Calculated properties

Within r2SCAN, FeSbSe (P2_1/c) is found to have a high-frequency dielectric constant of 23.68, a frequency of the lowest-lying optical mode of 98 cm⁻¹, a maximum phonon frequency ω_max at Γ (with NAC) of 348 cm⁻¹, a maximum principal refractive index n_max of 4.92 and an average transverse effective charge of iron of -5.92 e. Within r2SCAN, AcBiO2Se (I4mm) is found to have a high-frequency dielectric constant of 7.34, a lowest zone-centre optical mode frequency of 52 cm⁻¹, a maximum phonon frequency ω_max at Γ (with NAC) of 507 cm⁻¹ and a mean wavenumber of the polar vibrational modes of 63 cm⁻¹. Within r2SCAN, potassium tritelluride (Pnma) is found to have a high-frequency dielectric constant of 7.94, a lowest zone-centre optical mode frequency of 27 cm⁻¹ and a maximum phonon frequency ω_max at Γ (with NAC) of 159 cm⁻¹. NaBO2 (P63/m) was studied in r2SCAN, where its high-frequency dielectric constant equals 2.12, its frequency of the lowest-lying optical mode equals 79 cm⁻¹, its maximum phonon frequency ω_max at Γ (with NAC) equals 1556 cm⁻¹ and its inverse effective dielectric constant (1/ε∞ − 1/ε_0) equals 0.245. Within r2SCAN, Na3B7O12 (P-1) is found to have a high-frequency dielectric constant of 2.32, a frequency of the lowest-lying optical mode of 78 cm⁻¹, a maximum phonon frequency ω_max at Γ (with NAC) of 1525 cm⁻¹ and an inverse effective dielectric constant (1/ε∞ − 1/ε_0) of 0.232. LiN2Ta (R-3m) was studied in r2SCAN, where its high-frequency dielectric constant equals 8.53, its lowest zone-centre optical mode frequency equals 78 cm⁻¹ and its maximum phonon frequency ω_max at Γ (with NAC) equals 689 cm⁻¹. LiAlI4 (I-4) was studied in r2SCAN, where its high-frequency dielectric constant equals 3.45. F2OScTl (P4/mmm) was studied in r2SCAN, where its high-frequency dielectric constant equals 4.16, its frequency of the lowest-lying optical mode equals 25 cm⁻¹, its maximum phonon frequency ω_max at Γ (with NAC) equals 679 cm⁻¹, its maximum principal refractive index n_max equals 2.13 and its largest principal Born effective charge of Sc equals 6.02 e.